Simulation summary

AlB3N4 (P-43m), temperature: 300 by r2SCAN → c-axis κ<sub>lat</sub> at 300 K from first-principles Boltzmann transport (r²SCAN) 127.16 W/(m K)
AlN (F-43m), temperature: 300, grain: 20 by Boltzmann equation in PET-MAD, on a structure that the potential relaxed and DFT didn't → direction-averaged κ<sub>L</sub> for 20 nm grains at 300 K from the phonon BTE with an MLIP 39.72 W/(m K)